Computed values

At the r2SCAN+rVV10 level, one CO molecule on free-standing monolayer h-BN with a triangular 16-atom hole (ten B and six N) whose 12 rim atoms are replaced by O (the relaxed defect's two sides differ, and one is called the upper) (remark: r2SCAN+rVV10 missed its lab check on the few such cases measured) shows an energy of the upper-side physisorbed state relative to the separated gas and sheet, negative if bound of -0.127 eV.
At the rev-vdW-DF2//r2SCAN+rVV10 level, the reaction InCl(g) → InCl* (adsorption of a growth species) on (2×2) reconstruction of clean InAs(111)B (1.92 nm² cell) (remark: not checked against measurements) shows an adsorption energy E_ads (negative if bound) of -0.69 eV.
At the BEEF-vdW on rescaled rev-vdW-DF2 geometries level, atomic boron on the stepped (10-15) surface of ruthenium (1.0 B atoms/nm², most stable site) (remark: the same calculation in rev-vdW-DF2 missed its lab check on pure metals) shows a B adsorbate formation energy relative to BH3(g) less 3/2 H2(g) (negative means exothermic) of -1.59 eV.
At the rev-vdW-DF2 level, the S adatom on W(110) (1.8 S atoms/nm², most stable site) (remark: this method missed its lab check on pure metals) shows an E_ads(S) vs. H2S(g) − H2(g) (exothermic if < 0) of -3.16 eV.
According to HSE06-D3(BJ) on r2SCAN+rVV10 geometries, one O2 molecule on free-standing graphene with a divacancy (remark: r2SCAN+rVV10 missed its lab check on the few such cases measured; the molecule can also react with the sheet) has a physisorption binding energy E_b (negative for a bound state) of -0.081 eV.
According to HSE06-D3(BJ) on r2SCAN+rVV10 geometries, one H2 molecule on suspended, defect-free monolayer MoS2 in the 1H phase (remark: r2SCAN+rVV10 missed its lab check on the few such cases measured) has a physisorption binding energy E_b (negative for a bound state) of -0.071 eV.
According to rev-vdW-DF2, atomic H on the TiN(100) surface (1.4 H atoms/nm², most stable site) (remark: this method missed its lab check on pure metals; run without spin, though it may be magnetic) has an E_ads(H) vs. ½ H2(g) (exothermic if < 0) of 0.32 eV.
At the BEEF-vdW on rescaled rev-vdW-DF2 geometries level, an adsorbed N atom on NbSi2(10-12) with Si termination (1.0 N atoms/nm², most stable site) (remark: the same calculation in rev-vdW-DF2 missed its lab check on pure metals) shows a N adsorbate formation energy relative to NH3(g) less 3/2 H2(g) (negative means exothermic) of -0.28 eV.
According to rev-vdW-DF2, O adatoms on the ferromagnetic Ni(100) face (1.8 O atoms/nm², most stable site) (remark: this method missed its lab check on pure metals) has an E_ads(O) vs. H2O(g) − H2(g) (exothermic if < 0) of -0.42 eV.